MgV2O4 (I-4) by r2SCAN+U → formation energy -2.38 eV/atom
Cs3MnCl6 (P21/c) by DFT (PBE) → density ρ 3.05 g/cm3, energy relative to competing phases 36 meV per atom, cohesive energy 3.10 eV/atom
AuTaN2 (R-3m) by r2SCAN+rVV10 → magnetization M 0.00 μB/atom
Hg5O4I2 (P-1) by r2SCAN+D4 → formation energy -0.34 eV/atom
CoRh2Zn (Fm-3m) by r2SCAN meta-GGA → min(E_non-FM) − EFM 80 meV per magnetic atom
K6Ni5Mn6O23 (P-1) by r2SCAN+U → formation energy -1.64 eV/atom
Mn2GeO4 (Cmcm) by r2SCAN+U → volume 12.1 Å³ per atom
SrTeO2F4 (P21/m) by r2SCAN meta-GGA → volume 16.8 Å³ per atom
Ba2CuHgO4 (P4/mmm) by HSE06 hybrid DFT → formation energy -1.68 eV/atom
K2CuAlP2 (Ibam) by HSE06 hybrid DFT → calculated electronic band gap 1.81 eV
Na4SnO4 (P-1) by DFT (PBE) → formation energy -1.50 eV/atom
CeIr2ZnSi (P4/nmm) by DFT (PBE) → energy relative to competing phases -35 meV per atom